Computed values

r2SCAN meta-GGA run on FeB-type hafnium monosilicide(100) surface, 3.4 Å thick film finished: work function φ = 3.0 eV
GGA-PBE run on Ti2Mo3, (100) surface slab, ≈13-Å-thick layer, film plane {211} in the underlying cubic frame finished: work function φ = 2.8 eV
r2SCAN meta-GGA run on NiFe(100) surface (space group C2, No. 5), 8.1 Å thick film finished: work function φ = 5.0 eV
GGA-PBE run on In2BiTe3 (space group P-3m1), (10-10) surface, 7.7 Å film finished: work function φ = 4.0 eV